formula; space group; theory; remark; alloy formation enthalpy from the R-3 parent compounds BaBiO3 and BaSbO3 [meV/atom]
Ba2BiSbO6; R-3; HSE06 hybrid DFT; doubtful: the cell and its end members may not have kept one structure; -142.9